Calculated properties

formula, space group, case, theory, remark, result
Mg2Ga, P31c, "Si substituting for Ga (9-fold site), 1 in 18", LDA, "doubtful: the cells may differ in a second way, such as a distortion that only some of them made, so their differences needn't come from the stated change", density of states within about 0.4 eV of the Fermi level 0.333 states/eV per atom
MgHg3S3Se, R3m, "(11-20)-oriented surface, slab thickness = 4.2 Å", r²SCAN+rVV10, doubtful: it includes the strain energy of another functional's geometry, surface energy 0.35 J/m²
Sr2CuF6, Cmce, -, DD-r²SCANH, -, calculated gap between filled and empty levels 10.35 eV; largest spin moment on one atom 0.882 μB
Ba2WO5, Pnma, "scandium-on-tungsten substitution, 1 out of 4", LDA, -, net spin moment of the cell 3.002 μB; largest spin moment on one atom 0.750 μB
Sc3Cu2Zn, P4/mmm, "aluminum-on-zinc substitution, 1 out of 4", vdW-DF-cx, doubtful: it includes the strain energy of another functional's geometry, substitution energy -0.24 eV
TiMn2Sb, Fm-3m, "neutral antimony vacancy, calculated in a cell of 32 atoms", PBEsol, -, density of states within about 0.4 eV of the Fermi level 0.602 states/eV per atom; spin polarisation near the Fermi level -44.49 %; net spin moment of the cell 12.84 μB; largest spin moment on one atom 1.869 μB
Sc2Pd9Te, P4/mmm, -, r2SCAN, -, lattice constant a 3.987 Å; lattice constant c 12.09 Å
Sc4ZrAg, P4/mmm, "(101)-oriented surface, slab thickness = 9.3 Å", SG4, -, density of states within about 0.2 eV of the Fermi level 1.516 states/eV per atom